First-principles data

Within r2SCAN+rVV10, MeOH adsorbed on hydroxylated monoclinic ZrO2(-111), with 2.3 terminal OH, 2.3 bridging OH and 2.3 H2O per nm² (not dissociated, surface concentration 0.75E14 cm-2) is found to have a shortest O-Zr bond length between adsorbate and surface of 2.33 angstrom, a largest Δd(O-H) on adsorption of 0.014 angstrom, a largest Δd(C-O) on adsorption of 0.013 angstrom and a largest Δd(C-H) on adsorption of -0.005 angstrom.